Simulation summary

wurtzite GaP (10-10) surface, 16.6 Å thick film | r2SCAN | surface formation energy: 0.79 J m-2; vs observed: GaP (F-43m): surface energy 0.94 J/m² ((110) face, fracture energy, fracture experiments)
Ni (110) surface, 18.4 Å thick film | RPBE (remark: doubtful: it includes the strain energy of another functional's geometry) | surface formation energy: 2.49 J m-2; vs observed: Ni (Fm-3m): mean surface energy 2.28 J/m²
HfNbO4 (space group I41/a), (001) surface, 5.2 Å film | WC (remark: doubtful: it includes the strain energy of another functional's geometry) | surface formation energy: 1.21 J m-2
Te (111) surface (space group Pm-3m), 14.5 Å thick film | MACE-MPA-0 (machine-learned potential) | surface formation energy: 0.27 J m-2